DFT results

- CoIr2Pt (space group P4mm): r²SCAN (remark: metallic, and in good metals electrons carry most of the heat) Pugh's ratio B/G 1.91, longitudinal wave velocity 5.00 km/s, shear-wave speed cs 2.78 km/s, Debye-averaged speed of sound 3.09 km/s, T_Debye 384 K, minimum lattice thermal conductivity κ_min 1.0 W/m·K